Calculated properties

When CrNi2PtN (chromium nickel platinum nitride) (P4/mmm) is calculated with rev-vdW-DF2 (remark: doubtful: it includes the strain energy of another functional's geometry), the formation energy referenced to the Pm-3m phases of Ni3PtN and Cr3PtN is -19.53 meV/atom.